Simulation summary

Within r²SCAN, a (001)-oriented surface of NaHg (Cmcm) (5.4 Å film) is found to have a workfunction of 2.78 eV.
ordered In₀.₅Ga₀.₅Se (P6̄m2) was studied in HSE06, where its calculated largest spacing between adjacent energy levels near the Fermi level equals 1.402 eV and its calculated E_gap (HOMO-LUMO) equals 1.402 eV.
Within PBEsol, Ag5AuIn2 (C222) is found to have a density of 11.30 g cm⁻³, an avg. NN distance rNN of 2.908 Å, an a-axis lattice constant of 5.815 Å, a cell length b of 8.370 Å, a lattice parameter c of 5.833 Å and an average distance from Au to its 12 nearest neighbors of 2.928 Å.
Within PBEsol, Si5C2Ge3 (Cm) is found to have an average DOS within approximately ±0.4 eV of the Fermi level of 0.129 states/eV per atom.
Within Buckingham (force field), the (010) surface of brookite TiO2 (Pbca) (4.6 Å film) is found to have a surface energy of 2.11 J/m2. Experiment gives TiO2 (brookite, Pbca) a mean surface energy of 1 J/m² (calorimetry).
Si5C3Sn2 (Cm) was studied in PBEsol, where its average DOS within approximately ±0.4 eV of the Fermi level equals 0.199 states/eV per atom.
The (010) surface of Ca2Ge (Pnma) (4.8 Å film) was studied in r²SCAN, where its calculated band gap Eg equals 0.00 eV.
Within PBEsol, Ga substituting for Fe (site 2 of 2) in Fe3Ni4 (R-3m) (16.7% Ga) is found to have an a-axis lattice constant of 2.498 Å, a lattice parameter c of 42.33 Å, a mean distance between the dopant and its 12 nearest neighbours of 2.491 Å and a change in average atomic volume of 1.681 %.